r2SCAN+rVV10 predicts that triclinic AsI3F6 (P-1) has a calculated band gap of 1.55 eV.
r2SCAN predicts that cubic ScV2Al20 (Fd-3m) has a free-carrier plasma frequency of 2.61 eV, a r.m.s. Fermi speed of 3.71 ×10⁵ m/s and a λ × ρ_0 of 29.9 ×10⁻¹⁶ Ω m².